stepped silicon (001)-(2×1) surface, rebonded SB edge structure, all other surface sites capped by H, reaction Si2H6(g) → Si2H5* + H* (dissociative adsorption) at the two atoms of the upper terrace's last dimer (bare Si and bare Si), 4.73 nm² cell | r2SCAN+rVV10 (remark: not checked against measurements; a bare dimer is flat rather than buckled in some state) | E_ads before reaction (negative = bound) -0.36 eV | reaction energy ΔE, separated reactants → product -2.38 eV